DFT results

Q: What does PBE give for rhombohedral CrZrCN (space group R3m) (biaxial ε∥ = -1%, (0001) plane) (remark: not the ground state)?
A: The N(E) within ~0.2 eV of EF is 0.565 states/eV per atom, the average Fermi velocity is 3.060 10⁵ m/s, the DOS spin polarization near EF is 51.93 % and the largest atomic spin magnetic moment is 2.076 Bohr magnetons.

Task: estimate the PBEsol result for cubic PbRuO3 (space group Pm-3m).
Answer: N(E) within ~0.2 eV of EF 0.648 states/eV per atom, DOS spin polarization near EF -0.35 % and largest atomic spin magnetic moment 0.831 Bohr magnetons

Q: What does PBE give for B2 ScPt?
A: The N(E) within ~0.2 eV of EF is 0.595 states/eV per atom and the average Fermi velocity is 7.505 10⁵ m/s.

Task: estimate the PBEsol+U result for tetragonal Sr2RuNbO6 (space group P4/mmm).
Answer: N(E) within ~0.2 eV of EF 0.280 states/eV per atom, DOS spin polarization near EF -4.72 % and largest atomic spin magnetic moment 0.547 Bohr magnetons

Task: estimate the LDA result for monoclinic PdNiGe2 (space group P2_1/m) (biaxial ε∥ = -1.5%, (001) plane).
Answer: N(E) within ~0.2 eV of EF 0.335 states/eV per atom, elastic strain energy 4.428 meV atom⁻¹ and average in-plane stress (σxx + σyy)/2 (tensile > 0) -3.215 GPa

Task: estimate the PBE result for cubic Ti3NbC4 (space group P-43m) ([110] axis strained by +2%, remaining dimensions unchanged).
Answer: N(E) within ~0.2 eV of EF 0.408 states/eV per atom

Q: What does LDA give for γ-TiAl?
A: The N(E) within ~0.2 eV of EF is 0.936 states/eV per atom and the average Fermi velocity is 3.582 10⁵ m/s.

Q: What does rSCAN give for a two-dimensional (2D) nanosheet of PbGeCTe?
A: The N(E) within ~0.2 eV of EF is 0.214 states/eV per atom.

Q: What does r2SCAN give for tetragonal Mn2GaAlPb2 (space group P4mm)?
A: The N(E) within ~0.2 eV of EF is 0.416 states/eV per atom, the DOS spin polarization near EF is -31.56 % and the largest atomic spin magnetic moment is 3.722 Bohr magnetons.

Q: What does PBEsol give for cubic Co2P (space group Fm-3m) (+2.25% equibiaxial strain in (001), other strain components zero) (remark: doubtful)?
A: The N(E) within ~0.2 eV of EF is 0.565 states/eV per atom.

Q: What does RPBE give for rhombohedral BaFe2HfO6 (space group R32)?
A: The N(E) within ~0.2 eV of EF is 0.479 states/eV per atom, the DOS spin polarization near EF is -53.02 % and the largest atomic spin magnetic moment is 2.746 Bohr magnetons.

Task: estimate the revTPSS result for tetragonal LuIn2Ge (space group P4/mmm).
Answer: N(E) within ~0.2 eV of EF 0.375 states/eV per atom and average Fermi velocity 7.572 10⁵ m/s

Q: What does PBEsol give for orthorhombic CoCu3Al3 (space group Imm2) (biaxial ε∥ = +1.5%, (100) plane)?
A: The N(E) within ~0.2 eV of EF is 0.388 states/eV per atom and the elastic strain energy is 3.094 meV atom⁻¹.

Q: What does r2SCAN give for tetragonal Fe3Co3Pb2C2 (space group P-4m2)?
A: The N(E) within ~0.2 eV of EF is 0.586 states/eV per atom, the DOS spin polarization near EF is -35.16 % and the largest atomic spin magnetic moment is 2.188 Bohr magnetons.

Task: estimate the r2SCAN result for orthorhombic Mo2PtNi (space group Pmmm).
Answer: N(E) within ~0.2 eV of EF 0.768 states/eV per atom and average Fermi velocity 3.741 10⁵ m/s

Task: estimate the LDA result for orthorhombic ordered MoGe0.5Si1.5 (space group Amm2).
Answer: N(E) within ~0.2 eV of EF 0.098 states/eV per atom